OH-covered m-ZrO2(001) with 7.5 nm⁻² bridge-bonded OH, after one-for-one Cl-for-OH exchange of 5.6 OH nm⁻² (periodic surface cell, 1.07 nm² in area) was studied in r²SCAN+rVV10 (remark: from a provisional projection), where its initial-state average ICOHP of the back bonds to O left unbroken, for surface Zr that gains 1 added Cl neighbours equals -4.03 eV and its final-state average ICOHP of the unbroken back bonds to O of surface Zr atoms having 1 added Cl neighbors equals -4.49 eV.